Computed values

Within rev-vdW-DF2 with spin-orbit coupling, monolayer GaSe-type InS on a polar α-In2Se3-type Ga2Se3 monolayer (1×1 on 1×1 cells, the polar layer strained to fit, as the polar layer's dipole switches from away from GaSe-type InS to toward it) (remark: not checked against measurements) is found to have a change in the mean electrostatic potential at GaSe-type InS's atoms relative to the polar layer's of 0.946 V.